Simulation summary

- Mo3Pd2 (space group I4/mmm): r2SCAN meta-GGA volume per atom 15 Å³/atom